Computed values

## rhombohedral InCuPdLa [R3m]
DFT-r2SCAN results
absolute value of eQV_zz/h at the palladium nucleus: 154 MHz
highest-frequency Pd NQR line: 46.2 MHz
EFG tensor eigenvalue V$_{zz}$ for Cu: 6.78 ×10²¹ V/m²
asymmetry parameter η of the Cu EFG tensor: 0.00
absolute value of eQV_zz/h at the copper nucleus: 36.0 MHz
highest-frequency Cu NQR line: 18.0 MHz

## Sr6SbAs2P [P21/c]
r2SCAN+rVV10 results
absolute value of eQV_zz/h at the arsenic nucleus: 30.9 MHz
highest-frequency As NQR line: 16.7 MHz
EFG tensor eigenvalue V$_{zz}$ for P: 2.56 ×10²¹ V/m²
asymmetry parameter η of the P EFG tensor: 0.89

## trigonal In$_{2}$Mg$_{2}$Se$_{5}$ [P-3m1]
r2SCAN+rVV10 results
absolute value of eQV_zz/h at the indium nucleus: 192 MHz
highest-frequency In NQR line: 32.1 MHz

## monoclinic TiLaSi$_{2}$O$_{7}$ [C2]
r2SCAN+U results
absolute value of eQV_zz/h at the titanium nucleus: 20.9 MHz
highest-frequency Ti NQR line: 4.46 MHz
EFG tensor eigenvalue V$_{zz}$ for Si: -2.82 ×10²¹ V/m²
asymmetry parameter η of the Si EFG tensor: 0.99

## tetragonal CuPd$_{4}$Sb$_{2}$ [P4/mmm]
DFT-r2SCAN results
absolute value of eQV_zz/h at the copper nucleus: 2.77 MHz
highest-frequency Cu NQR line: 1.38 MHz

## CsBiNb2O7 [Pmc21]
DFT-r2SCAN results
absolute value of eQV_zz/h at the bismuth nucleus: 361 MHz
highest-frequency Bi NQR line: 55.4 MHz
EFG tensor eigenvalue V$_{zz}$ for Nb: 3.36 ×10²¹ V/m²
asymmetry parameter η of the Nb EFG tensor: 0.45
absolute value of eQV_zz/h at the niobium nucleus: 26.0 MHz
highest-frequency Nb NQR line: 4.26 MHz

## LaLuS3 [Cmcm]
DFT-r2SCAN results
absolute value of eQV_zz/h at the lutetium nucleus: 723 MHz
highest-frequency Lu NQR line: 151 MHz

## tetragonal AlBa$_{4}$As$_{4}$ [P4$_{2}$/nmc]
r2SCAN+rVV10 results
absolute value of eQV_zz/h at the aluminum nucleus: 1.16 MHz
highest-frequency Al NQR line: 0.348 MHz
EFG tensor eigenvalue V$_{zz}$ for As: 6.38 ×10²¹ V/m²
asymmetry parameter η of the As EFG tensor: 0.55
absolute value of eQV_zz/h at the arsenic nucleus: 48.0 MHz
highest-frequency As NQR line: 25.2 MHz